{"compound": "In substituting for Ti at the head-to-tail 90° (101) domain wall in tetragonal PbTiO3", "system": "net defect charge -1, site x = 0.5, y = 0.5, z = 0.5 in the nonpolar parent's cell, 89 Å² of domain boundary per defect", "method": "LDA on r2SCAN+rVV10 geometries", "remark": "not checked against measurements; the periodic cell distorts the wall's potential step; uncorrected for its images' field, which can attract the wall", "binding energy to the wall (positive if they attract) [eV]": 0.105, "size of its energy difference between the two domains [eV]": 0.002}
{"compound": "vacancy on the O sublattice at the 180° ferroelectric domain wall on (100) in polar orthorhombic (Pca2₁) HfO2", "system": "with the tetragonal pattern reversed and the polar layers in register, charge +2, defect at (0.25, 0.75, 0.25) of the non-polar parent's cell, 3-fold O site, one defect per 51 Å² of wall", "method": "LDA on r2SCAN+rVV10 geometries", "remark": "not checked against measurements; the wall slides freely from some places; the wall is held partway through a step, so it depends on the defects' spacing; uncorrected for its images' field, which can attract the wall", "binding energy to the wall (positive if they attract) [eV]": 1.071}